First-principles data

Cu2GeO3 [Cc]; r²SCAN; calculated minimum direct band gap: 0.47 eV